First-principles data

compound	space group	system	theory	mean radial shift ⟨Δr⟩ of the defect's first neighbours (negative if inward) [Å]	maximum change in position of a host atom [Å]
Al2AsSb	R3m	neutral Al vacancy (next to 1 As and 3 Sb), under +1.5% of biaxial strain in the (0001) plane ({111} on the underlying cubic axes), 52-atom cell	LDA	-0.380	0.439
ZrMoN2	P-6m2	neutral zirconium vacancy (V_Zr), 36 atoms per supercell	PBEsol	0.063	0.073
TeSO6	R-3	neutral sulfur antisite on the tellurium site (S_Te), 32 atoms per supercell	PBEsol	-0.150	0.684
A15 Mo3Al	-	neutral aluminum vacancy (V_Al), 32 atoms per supercell	PBEsol	-0.048	0.048
Ge7C	P3m1	neutral Ge vacancy (site 2 of 7), 32-atom cell	PBEsol	-0.378	0.407
Ga8Se7S	P3m1	neutral S-on-Ga antisite (site 8 of 8), 48-atom cell	PBE+D3(BJ)	0.162	0.460
WMoP2Cl2	P3m1	neutral molybdenum antisite on the tungsten site (Mo_W), 24-atom supercell at +2.25% (0001) epitaxial strain	PBE+D3(BJ)	0.000	0.015
GeSi3O8	Cmmm	neutral silicon vacancy (V_Si) (site 1 of 2), 24 atoms per supercell	r²SCAN	0.123	0.166
ferroelectric LiNbO3	R3c	neutral Li-on-Nb antisite, 40-atom cell	LDA	0.116	0.189
Sc2AlInN4	Pmm2	neutral nitrogen vacancy (V_N) (site 2 of 4), (001) biaxial strain ε = -1.6% (indexed on the ordered crystal's axes), 32 atoms per cell	PBEsol	0.017	0.266
ZrTi3O8	Cmmm	neutral titanium vacancy (V_Ti) (site 2 of 2), 24 atoms per supercell	r²SCAN	0.150	0.249
BaAg5	P6/mmm	neutral Ag vacancy (6-fold site), 36-atom cell	PBEsol	0.001	0.211